{"compound": "α-cristobalite SiO2(101) surface with 4.9 OCH3/nm²", "system": "band of the Si-O stretch of O bonded to C and Si (mixed with the O-C stretch of CH3 bonded to O; motion of the slab's own bonds; 8 modes per cell), in-plane cell area of 1.6 nm²", "method": "r2SCAN+rVV10", "remark": "such values missed their lab check in r2SCAN+rVV10; less sure, as it couples to atoms that were held", "intensity-weighted band center in the harmonic approximation [cm^-1]": 834, "ω_harm (D in place of H) [cm^-1]": 798}